DFT results

MnZn2InN (space group P4/mmm) / BLYP / net magnetization: 0.6 μ_B/atom
Ti-Nb-Co-Ni compound TiNbCo5Ni (space group Pmm2), on the lattice of TiNbCo5Al / MS1 / net magnetization: 0.5 μ_B/atom
TiCoIrPt (space group P4222) / r²SCAN / net magnetization: 0.5 μ_B/atom
Pt-Fe-Co compound Pt6FeCo5 (space group Immm) / r²SCAN / net magnetization: 1.3 μ_B/atom
lithium uranium telluride (Li2UTe3) (space group C2/m) / PBEsol / net magnetization: 0.3 μ_B/atom
V4MnIr5 (space group P4/mmm) / PBEsol / net magnetization: 0.1 μ_B/atom
Fe-Co-Ni compound FeCo4Ni8 (space group C2/m), at 8 GPa / HISS / net magnetization: 1.3 μ_B/atom
nickel chromium titanium oxide (NiCr2TiO6) (space group R3) / r²SCAN / net magnetization: 0.4 μ_B/atom
manganese palladium platinum oxide (MnPdPtO6) (space group P-31m) / r²SCAN (remark: not the ground state) / net magnetization: 0.3 μ_B/atom
CuCoSb2O7 (space group C2), at 8 GPa / PBEsol / net magnetization: 0.2 μ_B/atom
Ca3RuFe2O9 (space group P4/mmm) / PBEsol+SOC / net magnetization: 0.5 μ_B/atom
rubidium nickel oxide (Rb3NiO2) (space group P42/mnm), spins ferromagnetic / r²SCAN / net magnetization: 0.2 μ_B/atom
MgFeSn (space group P4/nmm), spins parallel / r²SCAN / net magnetization: 0.8 μ_B/atom
Pd-Ni compound PdNi5 (space group P-62m), on the lattice of MnNi5 / HLE17 / net magnetization: 0.5 μ_B/atom
MnCu4Al5 (space group P4/mmm), -2.25% biaxial strain in the (100) plane / GAM / net magnetization: 0.2 μ_B/atom
U-Ru-Ga compound URuGa5 (space group P4/mmm), +1.6% uniaxial strain along [001] / PBEsol / net magnetization: 0.0 μ_B/atom
Cr-Co-Ir compound Cr13CoIr2 (space group P4/mmm) / vdW-DF2 (remark: doubtful) / net magnetization: 0.4 μ_B/atom
strontium titanium oxide (Sr4Ti4O11) (space group Amm2) / TPSS / net magnetization: 0.1 μ_B/atom
Fe-Ru-Pt-Ni compound FeRuPt4Ni4 (space group P4mm) / HSEsol / net magnetization: 0.8 μ_B/atom
vanadium tin platinum selenide (VSn2PtSe8) (space group P3m1), -1.6% uniaxial strain along [0001] / HSEsol / net magnetization: 0.1 μ_B/atom
rock-salt NpSe / LDA / net magnetization: 1.9 μ_B/atom
Mn2IrCo2PdGa2 (space group P-4m2), at 2 GPa / PBEsol / net magnetization: 1.1 μ_B/atom
Fe-Cu compound FeCu7 (space group I4/mmm), on the lattice of FePd7 / LDA / net magnetization: 0.4 μ_B/atom
niobium manganese telluride (NbMn2Te6) (space group C2/m), +0.8% biaxial strain in the (010) plane / rVV10 / net magnetization: 0.5 μ_B/atom
CoNi (space group Pmma), at 5 GPa / r²SCAN / net magnetization: 1.3 μ_B/atom; vs experiment: Co0.5Ni0.5 (alloy, Fm-3m) at ambient pressure: saturation moment per atom 1.14 μB
CuAs2O6 (space group P-1), -2.4% uniaxial strain along [010] / PBEsol+SOC / net magnetization: 0.1 μ_B/atom
V6ON5 (space group I4/mmm), on the lattice of Nb6ON5 / r²SCAN / net magnetization: 0.4 μ_B/atom
calcium iridium aluminum oxide (Ca2IrAlO6) (space group C2/m) / TPSS / net magnetization: 0.0 μ_B/atom
rubidium rhodium oxide (Rb3RhO4) (space group I4/mmm), -3% uniaxial strain along [100] / PBEsol / net magnetization: 0.2 μ_B/atom
Fe-Co-Ni compound Fe5CoNi2 (space group I4/mmm), +2% biaxial strain in the (001) plane, other dimensions held / r²SCAN / net magnetization: 2.1 μ_B/atom
L21 MnPd2In, +3% biaxial strain in the (001) plane / LDA / net magnetization: 1.0 μ_B/atom
indium vanadium fluoride (In2VF6) (space group C2/m), spins alternating (010) planes / r²SCAN / net magnetization: 0.0 μ_B/atom